At the DFT-PBEsol level, a neutral Ga vacancy (5-fold site) in CaIrGa3 in I4mm (supercell size: 25 atoms) shows an electronic DOS in a window of about ±0.4 eV centered on the Fermi energy of 0.475 states/eV per atom.